- HfAu$_2$In in #225, Pb$_{In}$ defect, sublattice concentration 1/8: DFT (PBEsol) substitution energy E$_{sub}$ 1.25 eV
- Cu$_2$NiZnTe$_4$ in #121, P$_{Te}$ defect, sublattice concentration 1/16: SevenNet-0 (machine-learned potential) substitution energy E$_{sub}$ 0.55 eV